Simulation summary

crystal  case  method  remark  result
non-crystalline SiO₂ carrying 4.1 fluorine atoms per nm² of surface  N atom (bonded to 2 C, and to Si of the surface) of intact adsorbed imidazole, coverage = 0.69/nm2  PBEsol ΔSCF on r2SCAN+rVV10 geometries  its lab check passed, but had no case like this; one small patch, and a learned potential made the glass; the surface is metastable, as it has a lower form  core-level N 1s binding energy (from the vacuum level of the adsorbate-free surface, calibrated to one measured line) 406.72 eV
β-Si₃N₄ (0001) with surface densities of 6.0 nm⁻² for NH₂ and 6.0 nm⁻² for NH  surface N atom (bonded to 2 H and 2 Si; donating 2 H bonds to N; 1.4 Å below the adsorbate-free surface's top heavy atom) beside the adsorbed product of the step N-MoCl4* + N2H4 → N-MoCl3(NHNH2)* + HCl (earlier: MoCl5 binds at N-H and loses Cl as HCl), coverage = 0.67/nm2  PBEsol ΔSCF on r2SCAN+rVV10 geometries  its lab check passed, but had no case like this; the product may have lower forms  core-level N 1s binding energy (from the vacuum level of the adsorbate-free surface, calibrated to one measured line) 402.78 eV; core-level N 1s binding-energy shift (relative to the substrate's own line) 2.23 eV